Computed values

When a Ti-on-Hf substitution (TiHf) in HfIrAl5 [No. 123] (substituted fraction x = 1/4) is calculated with PET-OMat-S (machine-learned potential), the substitution energy E_sub is 0.20 eV.
When neutral interstitial C (C_i) in WPd12 [No. 204] (W-rich environment, 26 atoms per supercell) is calculated with r²SCAN+SOC (remark: doubtful: it includes the strain energy of another functional's geometry), the formation energy is 0.98 eV.
We ran optB88-vdW on Ti2TaNbC4 [No. 139] and found that its DOS near E_F (about ±0.4 eV) is 0.309 states/eV per atom.
We ran HISS+SOC on the HgBiAs (11-20) surface [No. 156] (6.1 Å slab) and found that its calculated electronic band gap is 0.81 eV.
When an In-on-Mg substitution (InMg) in MgYAu2 [No. 194] (substituted fraction x = 1/8) is calculated with HSE, the substitution energy E_sub is 0.08 eV.
We ran HSE12s on a film with its surfaces parallel to the (110) planes of nickel selenide (NiSe) (around 9 angstroms thick, outermost selenium swapped out for sulfur) and found that its calculated electronic band gap is 0.00 eV.
We ran r²SCAN+D3(BJ) on a neutral Se vacancy (3-fold site) in Sb10Se3 [R-3m] (52-atom cell) and found that its mean outward relaxation of the nearest neighbours around the defect is -0.171 Å and its greatest distance moved by any host atom is 0.179 Å.
When MgLaPt [No. 129] is calculated with MACE-MPA-0 (machine-learned potential) (remark: without LO-TO splitting), the highest Γ-point phonon frequency is 275 1/cm.
We ran r²SCAN on HfNiAl [P-62m] and found that its DOS near E_F (about ±0.4 eV) is 0.420 states/eV per atom.
When Hf2Sn2S5Se3 [No. 6] is calculated with HSE06+D3(BJ), the calculated largest eigenvalue gap in the neighborhood of the Fermi level is 1.196 eV and the calculated energy gap between occupied and unoccupied states is 1.196 eV.
We ran HSE on the (010) surface of YTaIr2Sb2 [Pmn21] (9.0 Å film) and found that its ionization potential (IP) is 3.47 eV.
We ran HSE on the MnCr2WO8 (100) surface [No. 65] (9.5 Å slab) (remark: not the ground state) and found that its magnetization M is 0.75 Bohr magnetons per atom.
We ran BEEF-vdW on NbMo8 [No. 139] and found that its DOS near E_F (about ±0.4 eV) is 0.610 states/eV per atom.
We ran r²SCAN on the YbGa (110) surface [No. 221] (12.4 Å slab) and found that its ⟨d_NN⟩ is 3.031 Å, its film thickness measured between the outermost atomic centers is 10.31 Å and its shortest interatomic contact is 3.022 Å.
When a Si-on-Sb substitution (SiSb) in Ca3NSb [No. 194] (substituted fraction x = 1/6) is calculated with TASK (remark: doubtful), the total spin magnetic moment of the cell is 0.111 Bohr magnetons and the maximum local spin moment is 0.016 Bohr magnetons.
When a neutral Si vacancy in YbPd2Si2 [I4/mmm] (25-atom cell, from the pure elements) is calculated with GGA-PBEsol, the formation energy is 2.18 eV.